DFT results

When the Ru-Ir-Co compound Ru₂Ir₉Co [#123] is calculated with DFT (LDA) (remark: doubtful), the total magnetic moment per atom is 0.01 μB per atom.
We ran PBEsol+U on Na3MnO4 [I-42m] and found that its total magnetic moment per atom is 0.25 μB per atom.
When the Fe-Co-Ni compound FeCoNi₂ [#44] (on the lattice of RuCoNi2) is calculated with MVS, the total magnetic moment per atom is 1.57 μB per atom.
When the Cr-Pd-Au compound CrPd₉Au₂ [#123] is calculated with DFT (r2SCAN), the total magnetic moment per atom is 0.30 μB per atom.
When the Ni-Pt compound Ni₂Pt₇ [#69] is calculated with DFT (r2SCAN), the total magnetic moment per atom is 0.44 μB per atom.
When Ti₂Si₂CrC₅ [#156] is calculated with rSCAN, the total magnetic moment per atom is 0.20 μB per atom.
We ran DFT (r2SCAN) on MgCrGaO₄ (magnesium chromium gallium oxide) [#74] (remark: not the ground state) and found that its total magnetic moment per atom is 0.43 μB per atom.
We ran WC on the Ir-Mn compound Ir₄Mn [#12] (at 8 GPa) and found that its total magnetic moment per atom is 0.00 μB per atom.
When CsUZrTe₅ (cesium uranium zirconium telluride) [#51] (+2.25% shear strain between [001] and [010]) is calculated with TM (remark: doubtful), the total magnetic moment per atom is 0.23 μB per atom.
We ran DFT (LDA) on Fe5Co4Pt [P4/mmm] (+3.6% uniaxial strain along [001]) and found that its total magnetic moment per atom is 2.05 μB per atom.
When MgV2O4 [Cmcm] (spins ferromagnetic) is calculated with BEEF-vdW, the total magnetic moment per atom is 0.50 μB per atom.
We ran AM05 on Co2IrNi3Ga2 [P-4m2] (+1.5% biaxial strain in the (001) plane) and found that its total magnetic moment per atom is 0.54 μB per atom.
We ran DFT (r2SCAN) on Ti2Co3Ni2Al3 [P4mm] (at 6 GPa) (remark: doubtful: the cells may be in different spin or electronic states, so their differences needn't come from the stated change) and found that its total magnetic moment per atom is 0.15 μB per atom.
We ran MS1 on FeCuC5N6O [I4mm] and found that its total magnetic moment per atom is 0.07 μB per atom.
We ran DFT (LDA) on Cu2CrSe4 [Aem2] and found that its total magnetic moment per atom is 0.13 μB per atom.
When ScInGaTiO6 [R3] (on the lattice of ScInGaCrO6) is calculated with hybrid DFT (HSE06), the total magnetic moment per atom is 0.10 μB per atom.